Computed values

According to ωB97M-V/SMD//B3LYP-D4, the Ge-Ge bond oxidation by aqueous H₂O₂ in wet etching of germanium (modeled as a GeH₂(GeH₃)-GeH₃ cluster) (1 further explicit water, etchant at 1 mol/L, one-step oxidation) (remark: this method missed its lab check; ωB97M-V's barriers for Ge and SiGe are far above those from measured etch rates) has a largest free energy barrier at 25 °C measured from the reactants or any preceding minimum of 181.5 kJ mol⁻¹, a log10 of the Eyring rate constant per bond (s⁻¹) at 25 °C and 1 M etchant of -19.0 and a log10 of the dilute-limit bimolecular TST rate constant per bond in M⁻¹ s⁻¹ at 25 °C of -19.0.

According to HSE06, Zn on Hf's site near the interface of amorphous HfO2 on amorphous InGa3Zn2O8 (1.0 Å into the amorphous HfO2 from interface 1, at a site bonded to 5 O) (remark: one site in one model) has a net spin magnetic moment in charge state 0 of 0.00 μB, a shortest bond distance from the Zn atom, to a neighbouring O, charge state 0 of 1.926 Å and an intrinsic atomic orbital (IAO) partial charge of Zn in charge state 0 of 1.53 e.

At the rev-vdW-DF2 level, the reaction Ni(EtCp)2* → Ni(cyclo[C(CHCH3)CHCHCHCH])(EtCp)* + H* on Al/Ni-terminated NiAl(110) precovered with 2.4 (EtCp) per nm² (1.64 nm² cell) (remark: this method missed its lab check on clean surfaces' barriers; the barrier may be too high, as the path starts above the reactants' lowest state; the layer rearranges into a higher form than its reference, and a lower one may exist; the search may have missed a lower arrangement of the layer) shows a reaction barrier measured from the adsorbed reactant of 1.60 eV, a TS energy vs. gas-phase reactant of 0.71 eV and a ΔETS relative to the clean surface (gas-phase reference for both) of 0.88 eV.

At the r²SCAN molecular dynamics level, the recoil ejection of Hf from the surface of bare amorphous HfO2 (kick along the outward normal to the Hf atom, which has 5 Hf-O bonds to the surface and lies 1.85 Å below the highest atom, 1.19 nm² cell at 0 K, one trajectory after a recoil of 19.41 eV, the departing fragment being the kicked atoms with any ligands that hung on them, less any that have broken away) (remark: may be off, as the trajectory didn't conserve energy well; a learned potential made the glass) shows a perpendicular kinetic energy of the ejecting fragment, t = 13.03 fs of 17.27 eV, a perpendicular kinetic energy of the ejecting fragment, t = 23.82 fs of 14.29 eV, a perpendicular kinetic energy of the ejecting fragment, t = 38.51 fs of 10.13 eV, a perpendicular kinetic energy of the ejecting fragment, t = 54.97 fs of 6.87 eV, a perpendicular kinetic energy of the ejecting fragment, t = 72.49 fs of 5.14 eV and a perpendicular kinetic energy of the ejecting fragment, t = 98.27 fs of 2.23 eV.

According to PBEsol, the band of the O-H stretch of OH bonded to Ga (one mode per cell) at the reacting site before the step O-H* + O-SiH2(NEt2)* → (O)2SiH2* + HNEt2 (earlier: SiH2(NEt2)2 binds at O-H and loses NEt2 as HNEt2) on amorphous InGaZnO4 with 6.9 OH per nm² (1.2 nm² cell) (remark: one small patch, and a learned potential made the glass) has an avg. bond length (stretching bonds) of 0.973 Å.

According to PBEsol, the band of the bend of CH bonded to two C and Hf (the 6th highest in wavenumber of 6 such; 6 modes per cell) at the reacting site after the step O-H* + HfCp2Me2 → O-Hf(C5H5)2Me* + CH4 on α-cristobalite SiO2(101) with 4.9 single silanols per nm² (1.6 nm² cell) (remark: not checked against measurements; the product may have lower forms; rough, from few k-points) has an IR intensity per cell summed over both in-plane directions of 280 km/mol.

At the r²SCAN+rVV10//rev-vdW-DF2 level, the dissociation of adsorbed CH₃CH(CH₃)OH into adsorbed CH₃CH(CH₂)OH and H on N(CH₃)₂-precovered Mo(110) (4.5 N(CH₃)₂ per nm²) (1.12 nm² cell) (remark: the same calculation in rev-vdW-DF2 missed its lab check on clean surfaces' barriers; the layer rearranges into a higher form than its reference, and a lower one may exist) shows a reaction barrier measured from the adsorbed reactant of 0.87 eV and a TS energy vs. gas-phase reactant of 0.50 eV.

According to r²SCAN+rVV10//rev-vdW-DF2, AlI₃ on Al/Sc-terminated Al₃Sc(111) + 2.5 Me-amd/nm² precoverage (2.03 nm² cell, Me-amd: N,N'-dimethylacetamidinate) (remark: the same calculation in rev-vdW-DF2 missed its lab check on clean surfaces; an adsorbed state may be short-lived; it may split as it lands) has a ΔE_ads (negative for stable adsorption) of -2.12 eV.